[transition-state theory on rev-vdW-DF2//r²SCAN+rVV10] bare Mo(110), reaction MoO2Br2 → MoO2Br* + Br* at a full inhibitor layer of butanethiol (bound by BuSH → C4H9S* + ½ H2; 5.9 per nm²), 1.54 nm² cell, gas at 10 Pa (remark: not checked against measurements; from a constrained structure, not a true saddle; the adsorbed precursor is ionized, so this holds only at about one per cell; the inhibitors move aside, over an unknown barrier; the top may be a constrained point on the way into the layer; with estimated vibrations): Arrhenius Ea of the reaction from the adsorbed state at 400 °C = 2.18 eV, log10 of the surface reaction rate constant relative to the adsorbed state, k in s⁻¹, T = 400 °C = -4.1
[transition-state theory on r²SCAN+rVV10] bare TaN(100) (cubic, distorted), reaction Ru(acac)3 → Ru(acac)2* + acac* (Ru(acac)3 = tris(acetylacetonato)ruthenium), 1.54 nm² cell, gas at 10 Pa (remark: this method missed its lab check on sticking probabilities; crowded by its periodic images; from a constrained structure, not a true saddle; the adsorbed molecule has a nearly broken bond; the ideal slab's distortion is peculiar to this cell; with estimated vibrations): Arrhenius Ea of the reaction from the adsorbed state at 250 °C = 0.65 eV, log10 of the frequency factor for reaction of the adsorbed molecule in s⁻¹ at 250 °C = 12.0, log10 of the surface reaction rate constant relative to the adsorbed state, k in s⁻¹, T = 250 °C = 5.8
[transition-state theory on optB88-vdW//r²SCAN+rVV10] a-HfO2 slab with 6.7 surface OH per nm², reaction Mo(cht)(CO)3 → Mo(cht)(CO)2* + CO (Mo(cht)(CO)3 = tricarbonyl(cycloheptatriene)molybdenum), 1.19 nm² cell, gas at 10 Pa (remark: r2SCAN+rVV10 missed its lab check on sticking probabilities; one patch of a glass that a learned potential made; the saddle may be that of another motion): Arrhenius Ea of the reaction from the adsorbed state at 250 °C = 1.73 eV, log10 of the surface reaction rate constant relative to the adsorbed state, k in s⁻¹, T = 250 °C = -4.6, decadic logarithm of the reverse reaction rate constant, k in s⁻¹, at 250 °C = 6.4, log10 of the reaction probability per surface collision at 250 °C = -11.6
[transition-state theory on rev-vdW-DF2//r²SCAN+rVV10] Si(100)-(2×1), with one H on each dimer atom, carrying the product of Si-H* + Ru(EtCp)(dmpd) → Si-Ru(EtCp)* + Hdmpd, reaction Ru(EtCp)* + H2 → RuH* + EtCpH, 1.18 nm² cell, gas at 10 Pa (remark: not checked against measurements; the reference surface relaxed to a lower form; the saddle may be that of another motion): Arrhenius Ea of the reaction from the adsorbed state at 250 °C = 0.44 eV, log10 of the surface reaction rate constant relative to the adsorbed state, k in s⁻¹, T = 250 °C = 6.8, lg(rf / s⁻¹) per site, reverse reaction excluded, T = 250 °C = 2.0
[transition-state theory on ωB97M-V//r²SCAN+rVV10] amorphous Ta2O5 surface of 4.7 OH/nm² carrying the O-MoO2Br* product of the MoO2Br2 step O-H* + MoO2Br2 → O-MoO2Br* + HBr, reaction MoO2Br* + H2 → MoHO2* + HBr, 1.27 nm² cell, gas at 10 Pa (remark: not checked against measurements; one patch of a glass that a learned potential made; the adsorbed and transition states count from slightly different forms of the surface; the precursor's own reaction is doubtful; the slab has a lower form): Arrhenius Ea of the reaction from the adsorbed state at 250 °C = 1.66 eV, log10 of the surface reaction rate constant relative to the adsorbed state, k in s⁻¹, T = 250 °C = -6.1
[transition-state theory on optB88-vdW//r²SCAN+rVV10] pristine Pt(111), reaction Ru(tmm)(CO)3 → C7H5O3Ru* + H* (by C-H scission; Ru(tmm)(CO)3 = tricarbonyl(trimethylenemethane)ruthenium) at a full inhibitor layer of 3-hexyne (bound by hexyne → C6H9* + ½ H2; 3.0 per nm²), 1.67 nm² cell, gas at 10 Pa (remark: not checked against measurements; an unconfirmed saddle; with estimated vibrations): Arrhenius Ea of the reaction from the adsorbed state at 250 °C = 2.85 eV, log10 of the surface reaction rate constant relative to the adsorbed state, k in s⁻¹, T = 250 °C = -15.7, decadic logarithm of the reverse reaction rate constant, k in s⁻¹, at 250 °C = 6.7, log10 of the reaction probability per surface collision at 250 °C = -26.9
[transition-state theory on rev-vdW-DF2//r²SCAN+rVV10] disordered RuO2 layer on Ru(0001), with 3.8 OH per nm² (a model of ruthenium's native oxide), carrying the product of O-H* + Mo(NMe2)4 → O-Mo(NMe2)3* + HNMe2, reaction Mo(NMe2)3* + H2 → MoH(NMe2)2* + HNMe2, 1.57 nm² cell, gas at 10 Pa (remark: not checked against measurements; its electronic state is in doubt; one patch of a glass that a learned potential made; the precursor's own reaction is doubtful): Arrhenius Ea of the reaction from the adsorbed state at 250 °C = 2.16 eV, log10 of the surface reaction rate constant relative to the adsorbed state, k in s⁻¹, T = 250 °C = -10.5, decadic logarithm of the reverse reaction rate constant, k in s⁻¹, at 250 °C = -0.8, Arrhenius activation energy for desorption of the gaseous product at 250 °C = 0.60 eV, log10(k_des/s⁻¹) of the gaseous product at 250 °C = 12.1, log10 of the reaction probability per surface collision at 250 °C = -21.6
[transition-state theory on r²SCAN+rVV10] pristine W(110), reaction MoO2(acac)2 → MoO(acac)2* + O* (MoO2(acac)2 = bis(acetylacetonato)dioxomolybdenum) at a full inhibitor layer of aniline (bound by aniline → C6H6N* + ½ H2; 2.7 per nm²), 1.48 nm² cell, gas at 10 Pa (remark: not checked against measurements; a higher saddle may lie on the way; from a constrained structure, not a true saddle; with estimated vibrations): Arrhenius Ea of the reaction from the adsorbed state at 250 °C = 0.40 eV, log10 of the frequency factor for reaction of the adsorbed molecule in s⁻¹ at 250 °C = 13.4, log10 of the surface reaction rate constant relative to the adsorbed state, k in s⁻¹, T = 250 °C = 9.6, decadic logarithm of the reverse reaction rate constant, k in s⁻¹, at 250 °C = 9.1, lg(rf / s⁻¹) per site, reverse reaction excluded, T = 250 °C = 4.1